- TiSi<sub>5</sub>C<sub>6</sub> in P3m1, trigonal: AM05 electron effective mass 1.21 m_e
- Ga5P4As in I-4: DD-RSH-CAM calculated smallest direct gap 2.538 eV [measured: GaP0.8As0.2 (alloy, F-43m): smallest direct gap 2.44 eV (polycrystal, 1e+17 carriers per cm³, 300 K, electroreflectance)]
- MnCr<sub>3</sub>Al<sub>2</sub>B<sub>4</sub> in Cm, monoclinic: DFT-PBEsol longitudinal speed of sound in a polycrystal 9.455 km/s, transverse speed of sound in a polycrystal 5.850 km/s, elastic Debye temperature 919.1 K
- L21 ScNi<sub>2</sub>In: DFT-PBEsol electron-phonon coupling constant λ 0.315, electrons' mean free path at 300 K 7.019 nm
- Ca<sub>2</sub>CdTe<sub>3</sub> in P-3m1, trigonal: r²SCAN+D4 calculated smallest direct gap 2.078 eV
- VW2S4 in C2/m: PET-OMat-S (machine-learned potential) (remark: without LO-TO splitting) highest zone-center phonon 397 cm-1
- Mg<sub>2</sub>Pb<sub>3</sub> in R-3m, rhombohedral: AM05 (remark: doubtful) density of states within about 0.2 eV of the Fermi level 0.504 states/eV per atom
- Ta<sub>3</sub>W<sub>5</sub> in Cmmm, orthorhombic: HISS calculated band gap 0.00 eV
- Hf<sub>4</sub>NbVC<sub>6</sub> in C2/m, monoclinic: r²SCAN+rVV10+SOC density of states within about 0.4 eV of the Fermi level 0.286 states/eV per atom
- TaZr2TiN2 in Amm2: DFT-HSE06 calculated band gap 0.00 eV
- Cs3RbCu2P2 in Pm: r²SCAN+D4+SOC formation energy -0.36 eV/atom
- V<sub>3</sub>IrRh<sub>2</sub> in C2/m, monoclinic: PET-OMat-S (machine-learned potential) (remark: without LO-TO splitting) highest zone-center phonon 231 cm-1
- Sr<sub>2</sub>IrH<sub>5</sub> in I4mm, tetragonal: DFT-r2SCAN volume 13.9 Å³/atom
- GdLaN<sub>2</sub> in R-3m, rhombohedral: DFT-HSE06 largest spin moment on one atom 7.000 μB
- La4S2TeSeH4 in C2/m, +1.5% biaxial strain in the (010) plane: DFT-PBEsol energy relative to the unstrained cell 4.055 meV/atom, mean in-plane stress, positive in tension 2.247 GPa
- CaHg<sub>2</sub>Zn<sub>2</sub>Se<sub>5</sub> in I-4m2, tetragonal: GW (G0W0@r²SCAN) calculated band gap 1.33 eV
- A15 niobium-germanium, +3% uniaxial strain along [001], other dimensions held: DFT-r2SCAN density of states within about 0.2 eV of the Fermi level 1.146 states/eV per atom, uniaxial stress, positive in tension 6.940 GPa
- BeHg<sub>2</sub>ZnTe<sub>4</sub> in R3m, rhombohedral, +2.4% biaxial strain in the (10-10) plane, other dimensions held: DFT-r2SCAN lowest optical phonon at the zone centre (negative if imaginary) 20.03 cm⁻¹
- Heusler TiPd<sub>2</sub>In: DFT-PBEsol formation energy -0.60 eV/atom
- Sc<sub>4</sub>S in R-3m, rhombohedral: MACE-MPA-0 (machine-learned potential) volume 22.6 Å³/atom
- Rb<sub>3</sub>K<sub>3</sub>TeS<sub>2</sub>Se<sub>3</sub> in R3, rhombohedral, +1.5% uniaxial strain along [1-100]: DFT-r2SCAN energy relative to the unstrained cell 0.529 meV/atom, uniaxial stress, positive in tension 0.309 GPa
- MoFe<sub>8</sub> in I4/mmm, tetragonal: DFT-r2SCAN (remark: doubtful) lowest optical phonon at the zone centre (negative if imaginary) 135.6 cm⁻¹
- SrHg<sub>2</sub>Ga<sub>2</sub> in I4/mmm, tetragonal: DFT-PBEsol formation energy -0.39 eV/atom
- VTa<sub>2</sub> in I4/mmm, tetragonal: DFT-r2SCAN resistivity from phonons at 300 K (in the basal plane) 23.44 μΩ cm, resistivity from phonons at 300 K (along c) 36.43 μΩ cm, electron-phonon coupling constant λ 1.214, electrons' mean free path at 300 K 2.029 nm
- Nb<sub>4</sub>Li<sub>3</sub> in P6/mmm, hexagonal: AM05 (remark: doubtful) density of states within about 0.2 eV of the Fermi level 1.073 states/eV per atom
- Ni<sub>2</sub>AgAu in P2/m, monoclinic: EAM (force field) lowest optical phonon at the zone centre (negative if imaginary) 45.87 cm⁻¹
- K<sub>2</sub>SeS in P6<sub>3</sub>mc, hexagonal: DFT-PBEsol electron effective mass 0.51 m_e
- Ga<sub>7</sub>PAs<sub>6</sub> in I-4m2, tetragonal, on the lattice of Ga7PSb6: DFT-PBEsol (remark: without LO-TO splitting) highest zone-center phonon 279 cm-1
- SrTaPt in P4/nmm, tetragonal: DFT-PBEsol density of states within about 0.2 eV of the Fermi level 0.763 states/eV per atom, shear modulus (Hill average) 32.00 GPa, Young's modulus (Hill average) 84.25 GPa, elastic constant C11 163.7 GPa, elastic constant C12 55.51 GPa, elastic constant C13 49.13 GPa
- BaSr3Mg2As4 in Cm, +1.5% uniaxial strain along [001], other dimensions held: DFT-PBEsol (remark: doubtful) mean electronic relative permittivity 9.120, long-wavelength refractive index (mean over directions) 3.020
- Y<sub>4</sub>Ga<sub>3</sub>Si in Cm, monoclinic: PET-OMat-S (machine-learned potential) transverse speed of sound in a polycrystal 2.974 km/s, elastic Debye temperature 342.4 K
- Zr<sub>8</sub>In in I4/mmm, tetragonal: TM formation energy -0.11 eV/atom